First-principles data

- Heusler Ru2FeSi (1 1 0), 4.2-Å-thick slab: DFT-r2SCAN density of states within about 0.2 eV of the Fermi energy 0.867 states/eV per atom, spin polarization near the Fermi level 6.66 %, maximum site-projected spin moment 3.244 μB